Task: estimate the r²SCAN on HSE06 geometries result for titanium-site ruthenium (RuTi) in rutile TiO₂ (charge -1, spin 1/2, about D2h symmetry, nucleus: Ru with 6 O at 2.00 to 2.05 Å, part of the defect and with the most spin) (remark: not checked against measurements).
Answer: ¹⁰¹Ru quadrupole coupling constant C_Q -119 MHz